Calculated properties

Crystal	Symmetry	System	lab value	Theory	Remark	Result
zinc rhodium oxide	Fd3̄m	-	band gap = 2.2 eV (spinel, approximate value)	r2SCAN meta-GGA	-	calculated band gap 1.37 eV
rhodium diarsenide	P2₁/c	-	-	r2SCAN meta-GGA	-	mean linear thermal expansion at 300 K in the full quasi-harmonic approximation by r2SCAN 7.3 10⁻⁶/K; share of the positive part of the expansion at 300 K that modes with a negative Grüneisen parameter cancel, by r2SCAN 0.00 %
CsLiCrO4	P21/c	-	-	HSE06 with independent particles, at long wavelengths	-	long-wave birefringence by independent particles on HSE06's bands 0.015; long-wave refractive index by independent particles on HSE06's bands 1.82
TiSn₂O₄	P4₂/mbc	temperature: 300	-	HSE06 hybrid DFT	-	lattice thermal conductivity along c at 300 K by the Boltzmann equation in HSE06 4.55 W/(m K)
Mn₃GeC	I4/mcm	-	-	r2SCAN meta-GGA	-	shear modulus 92 GPa; Young's modulus 227 GPa
Mg₂Si₂As₃P	C2	-	-	r2SCAN meta-GGA	-	lattice thermal conductivity along a at 300 K by the Boltzmann equation in r2SCAN 18.12 W/(m K); lattice thermal conductivity along b at 300 K by the Boltzmann equation in r2SCAN 17.09 W/(m K); lattice thermal conductivity along c at 300 K by the Boltzmann equation in r2SCAN 17.75 W/(m K); free path beyond which half of the heat is carried at 300 K by the Boltzmann equation in r2SCAN 220.4 nm; mean lattice thermal conductivity with one isotope of each element at 300 K by the Boltzmann equation in r2SCAN 17.92 W/(m K); share of the heat-carrying phonons' scattering that is by four-phonon collisions at 300 K by the Boltzmann equation in r2SCAN 7.4 %
Nb₃Si	I4̄	-	-	r2SCAN meta-GGA	-	bulk modulus 185 GPa
(010)-oriented Ti₆VIr₅ surface	Cmmm	-	-	r2SCAN meta-GGA	-	surface energy 2.16 J/m²
calcium selenite	R3̄	-	-	r2SCAN meta-GGA	-	bulk modulus 50 GPa
HoRu₂Si₂	I4/mmm	-	-	anisotropic Eliashberg theory in r2SCAN	-	superconducting temperature by anisotropic Eliashberg theory in r2SCAN, with any correction for spin-orbit coupling 0.0 K
Ca₂Rh₃In	R3̄m	-	-	r2SCAN, from the Fermi surface	-	mean plasma frequency 3.84 eV
NaCd₂InTe₄	I4̄2m	-	-	PBEsol, with HSE06's band energies	-	weighted electron mobility, the mobility times the density-of-states mass to the power 3/2 33 cm²/(V s); electron mobility along c, where the crystal is tetragonal, trigonal or hexagonal 660 cm²/(V s)
epsilon-Ag₃Sn	-	-	resistivity = 12.5 μΩ cm (Cu3Ti type (oP8))	r2SCAN meta-GGA	-	phonon-limited resistivity at 300 K 9.6 μΩ cm
SrLaMgTaO₆	P2₁	-	-	MPB, on r2SCAN with the gap of HSE06	-	shortest wavelength at which a waveguide's dispersion is anomalous 567 nm
(110)-oriented B20 iron monosilicide surface	-	spin-restricted	-	DFT (PBEsol)	-	surface energy 2.81 J/m²
(331)-oriented Ga₄AsP₃ surface	P4̄3m	-	-	r2SCAN meta-GGA	may be polar	surface energy 1.08 J/m²
Al₆Ge₅	R3̄c	-	-	r2SCANh	-	calculated least direct gap 1.31 eV; density 3.96 g/cm³; energy above competing phases 41 meV/atom
MgPt2Sn2	Pmmn	-	-	r2SCAN+rVV10	-	shear modulus 38 GPa; Young's modulus 104 GPa
magnesium metaborate	C2/c	-	MgB2O4 (phase not stated): refractive index = 1.605 (at 589 nm, least principal value)	r2SCAN, of the electrons alone, at long wavelengths	-	birefringence 0.038; refractive index 1.692
Ga2TeS	P3m1	-	-	r2SCAN with independent particles and HSE06's gap	-	spread of the onset of absorption between polarisations 0.00 eV; electronic permittivity by independent particles 7.13; limiting solar efficiency of a film 500 nm thick 6.6 %; absorption coefficient at 589 nm 0.00 per μm
Fe₃Co₄Ge	P4/mmm	-	-	r2SCAN meta-GGA	-	largest atomic moment 3.15 μB; magnetisation 1.99 T; size of the spin polarisation at Fermi level 31 %; lead of parallel spins over the best other order 191 meV per magnetic atom
MoAlSi	P3212	-	-	r2SCAN meta-GGA	-	shear modulus 132 GPa; Young's modulus 322 GPa
Cd2Zn2SeS3	C2	-	-	r2SCAN+rVV10	-	formation energy -0.84 eV per atom
HfVCl₆	P3̄1c	-	-	Boltzmann equation in r2SCAN+U+rVV10	without scattering by spins	lattice thermal conductivity in r2SCAN+U with dispersion forces at 300 K in the worst direction 0.75 W/(m K); ratio of the lattice thermal conductivity in r2SCAN+U with dispersion forces at 300 K in the best direction to that in the worst 4.09; mean lattice thermal conductivity in r2SCAN+U with dispersion forces at 300 K 2.29 W/(m K)